Compound & System & Theory & Remark & Thermodynamic threshold energy at 0 K [eV] \\
\hline
ZrCl$_{3}$⁻ formation through loss of neutral GeH$_{3}$ in DEA to gaseous Zr(GeH$_{3}$)Cl$_{3}$ & - & PBE0-D3(BJ)//ωB97X-D3(BJ) & not checked against measurements; a ground state's spin is unsure & 1.03 \\
gas-phase dissociative ionization e⁻ + BMeBr → BMe + Br⁺ + 2 e⁻ & - & CCSD(T)//ωB97X-D3(BJ) & not checked against measurements & 14.82 \\
gas-phase ion-pair formation e⁻ + GaMeCl → GaMe⁺ + Cl⁻ + e⁻ & - & ωB97M-V//ωB97X-D3(BJ) & not checked against measurements & 7.12 \\
the gas-phase dissociative ionization e⁻ + PH2(NHMe) → PH2 + NHMe⁺ (rearranged) + 2 e⁻ & - & CCSD(T)//ωB97X-D3(BJ) & not checked against measurements & 8.98 \\
the gas-phase dissociative ionization e⁻ + TaCl4(NSi2H6) → TaCl4 + NSi2H6⁺ (rearranged) + 2 e⁻ & - & ωB97M-V//ωB97X-D3(BJ) & not checked against measurements & 9.56 \\
gas-phase dissociative ionization e⁻ + GaH2(SiMe3) → GaH(SiMe3) + H⁺ + 2 e⁻ & - & B2GP-PLYP-D3(BJ)//ωB97X-D3(BJ) & not checked against measurements & 16.80 \\
gas-phase dissociative electron attachment e⁻ + HfCpF3 → HfF3 + Cp⁻ & - & r²SCAN-D4//ωB97X-D3(BJ) & not checked against measurements & 2.51 \\
F⁺ fragment ion production via e⁻ + MoF$_{2}$ → MoF + F⁺ + 2e⁻ in the gas phase & - & PBE0-D3(BJ)//ωB97X-D3(BJ) & not checked against measurements & 22.55 \\
dissociative electron attachment to gas-phase SnBrI$_{2}$ yielding SnI$_{2}$⁻ + Br & - & PBE0-D3(BJ)//ωB97X-D3(BJ) & not checked against measurements & -0.21 \\
formation of the N⁺/CI⁻ ion pair in electron collisions with free ICN molecules & parent molecule: cyanogen iodide & ωB97M-V//ωB97X-D3(BJ) & not checked against measurements & 21.16 \\
the gas-phase dissociative electron attachment e⁻ + GaMe(hfac) → Ga(hfac)⁻ + CH3 & hfac: hexafluoroacetylacetonato & r²SCAN-D4//ωB97X-D3(BJ) & not checked against measurements & -0.56 \\
the gas-phase dissociative electron attachment e⁻ + MoCl → Mo⁻ + Cl & - & ωB97M-V//ωB97X-D3(BJ) & not checked against measurements & 3.23 \\
gas-phase dissociative electron attachment e⁻ + InMe2(nPr) → InMe2 + nPr⁻ & - & CCSD(T)//ωB97X-D3(BJ) & not checked against measurements & 2.60 \\
gas-phase dissociative ionization e⁻ + PMe2(NCO) → PMe2⁺ + NCO + 2 e⁻ & - & B2GP-PLYP-D3(BJ)//ωB97X-D3(BJ) & not checked against measurements & 11.87 \\
the gas-phase dissociative electron attachment e⁻ + SiMe2(iPr) → SiMe(iPr)⁻ + CH3 & - & r²SCAN-D4//ωB97X-D3(BJ) & not checked against measurements & 2.01 \\
the gas-phase dissociative electron attachment e⁻ + FSO3H → SO2(OH)⁻ + F & parent molecule: fluorosulfonic acid & CCSD(T)//ωB97X-D3(BJ) & not checked against measurements & 1.29 \\